{"compound": "bare Pt(111)", "system": "one impact of a neutral 4 eV Xe atom, incident at 45° from the normal, on a line that passes 0.92 Å from Pt at the top and 1.05 Å from Pt at the top, slab at 0 K, depths below the host's highest atom, negative above it", "method": "r2SCAN molecular dynamics", "remark": "one trajectory, not a mean", "instantaneous separation r between the projectile and its nearest neighbour at 154.1 fs [Å]": 2.24, "instantaneous separation r between the projectile and its nearest neighbour at 178.1 fs [Å]": 2.49, "instantaneous separation r between the projectile and its nearest neighbour at 214.1 fs [Å]": 3.09, "instantaneous separation r between the projectile and its nearest neighbour at 250.1 fs [Å]": 3.56, "instantaneous separation r between the projectile and its nearest neighbour at 322.1 fs [Å]": 4.22, "instantaneous separation r between the projectile and its nearest neighbour at 358.1 fs [Å]": 4.60}
{"compound": "Br-Si(100)(2×1) with one Si-Br bond on each dimer atom", "system": "one impact of a neutral 35 eV Ar atom, incident along the normal, aimed at a point 0.1 Å from the highest Si atom, on a line that passes 0.77 Å from Br 2.1 Å above the top and 0.10 Å from Si at the top, slab at 0 K, depths below the host's highest atom, negative above it", "method": "r2SCAN molecular dynamics", "remark": "one trajectory, not a mean", "instantaneous separation r between the projectile and its nearest neighbour at 1 fs [Å]": 3.85, "instantaneous separation r between the projectile and its nearest neighbour at 6 fs [Å]": 3.22, "instantaneous separation r between the projectile and its nearest neighbour at 11 fs [Å]": 2.60, "instantaneous separation r between the projectile and its nearest neighbour at 16.2 fs [Å]": 2.00, "instantaneous separation r between the projectile and its nearest neighbour at 22.2 fs [Å]": 1.57, "instantaneous separation r between the projectile and its nearest neighbour at 23.8 fs [Å]": 1.55}